DFT results

We ran DFT-r2SCAN on TmCoSi (space group Pnma, #62) and found that its mean Bader effective charge Q<sub>B</sub> of Tm is 1.52 e, its mean Bader effective charge Q<sub>B</sub> of Co is -0.72 e and its mean Bader effective charge Q<sub>B</sub> of Si is -0.80 e.

We ran DFT-r2SCAN on Zr<sub>3</sub>Co<sub>8</sub>Ga (space group R3m, #160) and found that its mean Bader effective charge Q<sub>B</sub> of Zr is 1.47 e, its mean Bader effective charge Q<sub>B</sub> of Co is -0.54 e and its mean Bader effective charge Q<sub>B</sub> of Ga is -0.08 e.

When LaMoO<sub>4</sub> (space group P4/nbm, #125) is calculated with r2SCAN+U, the mean Bader effective charge Q<sub>B</sub> of La is 2.24 e, the mean Bader effective charge Q<sub>B</sub> of Mo is 2.55 e and the mean Bader effective charge Q<sub>B</sub> of O is -1.20 e.

We ran DFT-r2SCAN on MgIrO<sub>4</sub> (space group Pnc2, #30) and found that its mean Bader effective charge Q<sub>B</sub> of Mg is 1.77 e, its mean Bader effective charge Q<sub>B</sub> of Ir is 2.26 e and its mean Bader effective charge Q<sub>B</sub> of O is -1.01 e.